crystal, space group, system, method, remark, magnetization M [μB/atom], experiment
ClO4Sb2Sm, P4/mmm, -, PBEsol, -, 0.62, -
Re-Ni compound ReNi7, Fm-3m, -, MS-PBEl, -, 0.44, -
VPb2, P6222, -, r2SCAN+rVV10, not the ground state, 1.05, -
Ta-Mn-Rh compound TaMnRh2, P4/mmm, -, LDA, -, 0.95, -
Ti-Co-Cu compound Ti4CoCu, P4/mmm, -, r²SCAN, -, 0.12, -
FeO, P63/mmc, spins up-up-down, MS-PBEl, -, 0.66, -
manganese monogermanide (MnGe), P6/mmm, -, PBEsol+SOC, -, 0.97, "MnGe (B20, P213): saturation moment per atom = 0.95 μB (in a saturating field, 5 K, approximate; field-induced technical saturation above about 13 T, helimagnet, magnetization curves)"
Ta-Co-Ru-Al compound Ta3Co7RuAl, P3m1, -, PBEsol, -, 0.16, -
Co-Ru-Cu compound Co5RuCu, I4mm, -, PBEsol, -, 0.90, -
hafnium vanadium tin sulfide (HfV2SnS8), P2/m, at the lattice parameters of TiV2SnS8, BEEF-vdW, doubtful: it relaxed to a cell whose proportions differ from the given one's by over 8%, 0.15, -
silver nickel rhodium chloride (AgNiRhCl6), P-31m, at the lattice parameters of KNiRhCl6, HSE06, -, 0.22, -
TiCoCuZn, F-43m, -, HSE06, -, 0.44, -